Formula & Symmetry & Theory & Result \\
\hline
cubic LiTl2AlCl6 (lithium thallium aluminum chloride) & Fm-3m, cubic & r2SCAN with spin–orbit coupling & r2SCAN gap with the coupling 4.38 eV \\
C17H8Br2F4O2 & P-1 & r2SCAN+rVV10 & volume 11 Å³ per atom \\
hexagonal Mn4GaAlC2 (manganese gallium aluminum carbide) & P-6m2, hexagonal & DFT (r2SCAN) & nearest neighbours (Mn–C) 1.98 Å; nearest neighbours (Mn–Ga) 2.65 Å; nearest neighbours (Mn–Al) 2.68 Å \\
La5Sb4Te & Immm & r2SCAN+rVV10 & colour CIELAB (L*) 67; colour CIELAB (a*) -1; colour CIELAB (b*) 0.00; colour CIELAB (C*) 1 \\